compound; symmetry; system; functional; remark; result
CuNi3Au3In3; P3m1; -; DFT-r2SCAN; doubtful: it includes the strain energy of another functional's geometry; formation enthalpy -0.09 eV/atom
Ba3Sr2ZnO6; C2; -; DFT-r2SCAN; doubtful; hole conductivity effective mass (directional harmonic mean) 1.854 m₀
GaSbSe2Te; P3m1; -; HSE06+D3(BJ); -; DOS within ~0.2 eV of E_F 0.070 states/eV per atom
PbGe2SeTe2; I4/mmm; -; SOGGA11; doubtful: it includes the strain energy of another functional's geometry; formation enthalpy -0.24 eV/atom
platinum(II) sulfide (PtS); P42/mmc; under biaxial strain of +1.5% in the (001) plane, other dimensions fixed; PET-OMAD-S (machine-learned potential); without LO-TO splitting; top zone-centre optical mode 443 1/cm
C2H4N2Se2; P21/c; -; rVV10; -; average volume per atom 13.5 Å^3/atom
Zr3Ge; Pm-3n; -; PET-OMat-S (machine-learned potential); -; formation enthalpy -0.36 eV/atom
Ba3GeS4; P4/mmm; -; PET-OMat-S (machine-learned potential); without LO-TO splitting; top zone-centre optical mode 299 1/cm
K2CdSi; Cmcm; -; WC; doubtful: the gap is so narrow that the bands may be crossed or inverted; computed minimum direct band gap 0.375 eV
Rh3AgCu2Al2; Pmmm; -; MS0; -; DOS within ~0.2 eV of E_F 0.369 states/eV per atom
Al2BN2P; P3m1; -; DFT-HSE06; doubtful: it includes the strain energy of another functional's geometry; formation enthalpy -0.76 eV/atom
HfZr2S2Se4; P3m1; -; DFT (LDA); doubtful: the gap is so narrow that the bands may be inverted; hole conductivity effective mass (directional harmonic mean) 0.244 m₀